Calculated properties

α-aluminum oxide, Ga$_\text{Al}$–Ga$_\text{Al}$ complex, charge +1, spin 1/2, about C1 symmetry, nucleus: Al with 6 O at 1.85 to 1.97 Å, 3.31 Å from the atom with the most spin by r²SCAN on HSE06 geometries (remark: the isotropic part lacks core polarization) -> ²⁷Al isotropic hyperfine coupling constant -8.15 MHz, axial part b of the aluminum-27 hyperfine interaction (A∥ = A$_{iso}$ + 2b) 0.57 MHz
anatase TiO$_{2}$(001) hydroxylated to 4.7 terminal OH groups/nm², O atom (in ClMoO2; bonded to Mo; accepting an H bond from O) of the adsorbed product of the step O-H* + MoO2Cl2 → O-MoO2Cl* + HCl, coverage 0.78 per nm² by HSE06 ΔSCF on r²SCAN+rVV10 geometries (remark: not checked against measurements; the real surface's full reconstruction is left out; the product may have lower forms) -> O 1s binding energy shift relative to O bonded to Mo in gas-phase MoO$_{2}$Cl$_{2}$ -1.57 eV
4H-silicon carbide, Sc$_\text{Si}$–Ti$_\text{Si}$ complex, 4H polytype, charge 0, spin 1/2, on the quasi-cubic site of Si and the quasi-cubic site of Si, about C1 symmetry by r²SCAN on HSE06 geometries -> total spin population on the C atoms 0.88 electrons, total spin population on the Sc atoms 0.10 electrons, total spin population on the Si atoms 0.03 electrons, total spin population on the Ti atoms 0.00 electrons
interstitial-type O defect near the boundary of non-crystalline Al$_{2}$O$_{3}$ on non-crystalline InGa$_{3}$Zn$_{2}$O$_{8}$, 6.9 Å into the amorphous InGa3Zn2O8 from interface 2, bonded to 2 O at charge +2, bonded to 1 Ga + 2 In at charge -2 by HSE06 hybrid DFT (remark: one site in one model; this method missed its lab check) -> ε(+1/0) − E$_{VBM}$, a-Al$_{2}$O$_{3}$ 1.15 eV, E$_{C}$ − E$_{t}$ (+1/0, a-Al$_{2}$O$_{3}$) 4.29 eV
thermal (non-plasma) ALD of Ru onto Ru(0001) with sequential Ru(hfac)2(CO)$_{2}$ and NH$_{3}$ exposures, Ru(hfac)2(CO)$_{2}$ first, doses: 10 Pa for 2 s then 100 Pa for 10 s, with 5 s purges, hfac: hexafluoroacetylacetonate by a mean-field microkinetic model on rev-vdW-DF2 (worse than guessing on published processes) (remark: this model missed its lab check; the model has no sink for the precursor's carbon, so any that stays limits growth; no growth of Ru, with solid C favoured; that may be false, as this functional puts deposition too far uphill) -> net Ru loading per cycle at T = 100 °C 0.00 atoms/nm², net Ru loading per cycle at T = 200 °C 0.00 atoms/nm², net Ru loading per cycle at T = 300 °C 0.036 atoms/nm²
near-interfacial nitrogen vacancy in the HfO$_{2}$/GaN(0001) system, 0.9 Å into the GaN from interface 2, the N face, (000-1), of GaN against HfO2, total charge +2, reaction: H in the N vacancy → the vacancy + H on a nearby anion by r2SCAN meta-GGA (remark: one path at one site in one model; not checked against measurements) -> forward barrier height 1.98 eV
V2AlC [P63/mmc], Ca migration by the vacancy mechanism, on Al's site, paired with a vacancy of Al by PBEsol on r²SCAN geometries (remark: the same calculation in r2SCAN missed its lab check; an upper bound; diffusion in real samples may be far faster) -> activation energy of diffusion with equilibrium vacancies, referenced to bulk Al 3.53 eV
silicon, Bi$_\text{Si}$–Se$_\text{Si}$ complex, charge +1, atom: Se with 3 Si at 2.41 Å and 1 Bi at 3.21 Å, part of the defect by PBEsol ΔSCF on r²SCAN geometries (remark: such values missed their lab check, which had only other elements; one k-point can split like atoms by about 0.3 eV; less sure, as charge may have moved towards the hole) -> Se 3d XPS chemical shift vs. Se on the Si site (q = 0) 0.10 eV